When CoNiSi4 (space group P4/mmm) is calculated with LDA, the N(E) within ~0.2 eV of EF is 0.181 states/eV per atom. We ran PBEsol on TiPtSi₄ (space group F222) (at 20 GPa) and found that its N(E) within ~0.2 eV of EF is 0.549 states/eV per atom. When K₂Br₃ (space group R3̄c) (at 6 GPa) is calculated with PBEsol (remark: doubtful), the N(E) within ~0.2 eV of EF is 0.479 states/eV per atom. We ran LDA on WMo₃N₂ (space group Imm2) and found that its N(E) within ~0.2 eV of EF is 0.556 states/eV per atom. We ran PBE on TiSTe (space group P6₃mc) (remark: doubtful) and found that its N(E) within ~0.2 eV of EF is 0.457 states/eV per atom. We ran LDA on Ti₃S₂Se₂Te₂ (space group C2/m) and found that its N(E) within ~0.2 eV of EF is 0.378 states/eV per atom. We ran PBE on CoAgAl (space group P3m1) and found that its N(E) within ~0.2 eV of EF is 0.749 states/eV per atom, its mean carrier speed at the Fermi energy is 3.120 10⁵ m/s, its spin polarization P close to the Fermi level is -46.88 %, its largest local spin magnetic moment μ_spin is 1.164 Bohr magnetons, its Drude ħω_p (rms average over x, y and z) is 5.069 eV and its ωp (basal plane) is 4.842 eV. We ran r2SCAN+rVV10 on InAuB₂C₂ (space group P3̄m1) (remark: doubtful: it relaxed to a cell whose proportions differ from the given one's by over 8%) and found that its N(E) within ~0.2 eV of EF is 0.189 states/eV per atom. We ran LDA on CoSe (space group P6₃/mmc) (-2.4% uniaxial strain along [0001]) and found that its N(E) within ~0.2 eV of EF is 0.909 states/eV per atom. We ran LDA on TaMoSe₃Te (space group P3m1) (-1.5% uniaxial strain along [1-100], other dimensions held) and found that its N(E) within ~0.2 eV of EF is 0.637 states/eV per atom. We ran LDA on NbV₂Si₆ (space group C222) and found that its N(E) within ~0.2 eV of EF is 0.519 states/eV per atom. We ran rev-vdW-DF2 on Pt2Mo-type VNi₂ (+2% uniaxial strain along [100], other dimensions held) and found that its N(E) within ~0.2 eV of EF is 0.914 states/eV per atom and its mean carrier speed at the Fermi energy is 3.291 10⁵ m/s. We ran PW91 on Nb₂TiRe (space group P2/m) (+2.4% biaxial strain in the (001) plane) and found that its N(E) within ~0.2 eV of EF is 1.034 states/eV per atom, its total energy per atom referenced to zero strain is 16.25 meV/atom and its half-trace of the in-plane stress tensor (compression negative) is 6.513 GPa. We ran PBEsol on CoNi₂Cu₂ (space group R3m) and found that its N(E) within ~0.2 eV of EF is 0.958 states/eV per atom, its spin polarization P close to the Fermi level is -52.03 % and its largest local spin magnetic moment μ_spin is 1.634 Bohr magnetons. We ran PBEsol on MoRhNi2 (space group P3m1) and found that its N(E) within ~0.2 eV of EF is 1.321 states/eV per atom, its mean carrier speed at the Fermi energy is 2.587 10⁵ m/s, its Drude ħω_p (rms average over x, y and z) is 5.028 eV, its ωp (basal plane) is 5.478 eV, its unscreened plasma frequency along c is 3.978 eV and its direction-averaged ρλ is 7.068 10⁻¹⁶ Ω m². We ran PBEsol on rock-salt ZrN and found that its N(E) within ~0.2 eV of EF is 0.329 states/eV per atom and its mean carrier speed at the Fermi energy is 10.30 10⁵ m/s. When FeNiSi2 (space group Pmn21) is calculated with PBE (remark: doubtful), the N(E) within ~0.2 eV of EF is 0.148 states/eV per atom. We ran LDA on Zr₂CN (space group R3̄m) (-0.75% uniaxial strain along [11-20]) and found that its N(E) within ~0.2 eV of EF is 0.250 states/eV per atom and its mean carrier speed at the Fermi energy is 8.268 10⁵ m/s. We ran PBE on LuCu₂Si₂ (space group I4/mmm) and found that its N(E) within ~0.2 eV of EF is 0.202 states/eV per atom. We ran PBEsol on Zr₂Ti₂VN₅ (space group R3̄m) (+1.6% biaxial strain in the (0001) plane) and found that its N(E) within ~0.2 eV of EF is 0.497 states/eV per atom, its total energy per atom referenced to zero strain is 7.222 meV/atom and its half-trace of the in-plane stress tensor (compression negative) is 7.132 GPa. We ran r2SCAN+D3(BJ) on Hg₂AsI (space group R3m) and found that its N(E) within ~0.2 eV of EF is 0.065 states/eV per atom. When perovskite-type GdRh₃B (-2.4% uniaxial strain along [001]) is calculated with PBEsol, the N(E) within ~0.2 eV of EF is 0.680 states/eV per atom, the spin polarization P close to the Fermi level is 0.16 %, the largest local spin magnetic moment μ_spin is 6.805 Bohr magnetons, the total energy per atom referenced to zero strain is 8.649 meV/atom and the applied uniaxial stress (σ > 0 for tension) is -8.082 GPa. When Si₃CGe₂ (space group P3m1) (+0.75% biaxial strain in the (0001) plane) is calculated with GFN1-xTB (tight binding), the N(E) within ~0.2 eV of EF is 0.059 states/eV per atom, the total energy per atom referenced to zero strain is 0.918 meV/atom and the half-trace of the in-plane stress tensor (compression negative) is 1.119 GPa. We ran PBEsol on Sn₅Si₃ (space group P3m1) (-1.5% biaxial strain in the (0001) plane) and found that its N(E) within ~0.2 eV of EF is 0.177 states/eV per atom, its total energy per atom referenced to zero strain is 4.217 meV/atom and its half-trace of the in-plane stress tensor (compression negative) is -1.606 GPa.